Calculated properties

PBE0-D3(BJ)//ωB97X-D3(BJ) gives ScCl₃ + HCOOH → Sc(HCOO)Cl₂ + HCl (gas-phase protonolysis) (remark: the same calculation in ωB97M-V missed its lab check on transition metals' reaction enthalpies) a H(products) − H(reactants) at 298 K of -52.8 kJ mol⁻¹.